Simulation summary

SrMnGe (Amm2) / LDA, by the generalised Bloch theorem / generalized Bloch theorem (GBT) stabilization energy of a spin spiral with respect to the lowest-energy collinear configuration 0.0 meV per magnetic atom